{"formula": "WMo3S2Se6", "sg": "Pm", "case": "neutral Se vacancy (site 2 of 6), 24-atom cell, from the pure elements", "xc": "rVV10", "energy of formation [eV]": 2.69}